DFT results

Crystal & Space group & Case & Theory & Remark & Result \\
\hline
Si2 V2 W1 & - & (100)-oriented film, thickness t ≈ 10 Å (ordered-cell indices), Mo substitution at the outermost V sites & DFT (PBEsol) & - & density of states within about 0.2 eV of the Fermi level 0.682 states/eV per atom \\
ordered MgSe$_{0.5}$Te$_{0.5}$ & P4/mmm, #123 & - & HSE06 hybrid DFT & - & electron effective mass 0.24 electron masses \\
F6 Hg1 K1 Li1 & P312, #149 & He$_\text{i}^{×}$, 27-atom supercell, elemental reference states & r2SCAN meta-GGA & - & formation energy 0.13 eV \\
Au2 Nb2 Rh1 & Immm, #71 & - & WC & - & density of states within about 0.2 eV of the Fermi level 0.709 states/eV per atom \\
InAlSe2 & Cc & Bi substituting for Se (site 2 of 2), 1 in 16 & HSE06 hybrid DFT & doubtful: a missing or small moment may come from starting with too little spin, or none & computed gap between filled and empty levels 0.000 eV \\
As1 Co1 O6 Sr1(11$\bar{2}$0) & P312, #149 & film 4.9 angstroms in thickness & PBEsol+U & doubtful: it includes the strain energy of another functional's geometry & surface energy 0.73 J/m² \\
Cu4 Pd1 Ta1 & F$\bar{4}$3m, #216 & Pd$_\text{Ta}^{×}$, 24 atoms/cell & HSE12s & - & density of states within about 0.4 eV of the Fermi level 0.318 states/eV per atom \\
Ca3UO6 & R-3 & neutral H interstitial, 40-atom cell & CAM-B3LYP & doubtful & computed widest gap near the Fermi level 5.303 eV \\
Ag1 C1 Ru1 Y2 & P4/mmm, #123 & Zr$_\text{Y}$, 1/12 substitution & r2SCAN+SOC & doubtful: it includes the strain energy of another functional's geometry & substitution energy 0.35 eV \\
Co2 Ru1 Si3 Ti3 & Amm2, #38 & - & SG4 & doubtful: the average over energy may be far from the value at the Fermi level itself, and can even change the other way & density of states within about 0.4 eV of the Fermi level 0.659 states/eV per atom \\
Ga4 N1 P2 Sb1 & Pmm2, #25 & Se$_\text{Sb}$, 1/4 substitution & DFT-LDA & doubtful: it includes the strain energy of another functional's geometry & substitution energy -1.25 eV \\
Nb5Te4 & I4/m & - & DFT (PBEsol) & - & density of states within about 0.4 eV of the Fermi level 0.619 states/eV per atom \\
Na2 O3 Ti1(001) & C2/c, #15 & film 7.5 angstroms in thickness & r2SCAN meta-GGA & - & ionization energy 5.30 eV \\
Bi1 F1 O2 Pb1 & P2$_{1}$/m, #11 & In$_\text{Pb}$, 1/6 substitution & optPBE-vdW & doubtful: it includes the strain energy of another functional's geometry & substitution energy 0.69 eV \\
La8 N1 P3 S3 & R$\bar{3}$m, #166 & As$_\text{P}$, 1/6 substitution & r2SCAN+SOC & doubtful: it includes the strain energy of another functional's geometry & substitution energy 0.14 eV \\
Ag2 Au2 Mg3(0001) & R$\bar{3}$m, #166 & film 6.7 angstroms in thickness & DFT (PBEsol) & - & surface energy 1.06 J/m² \\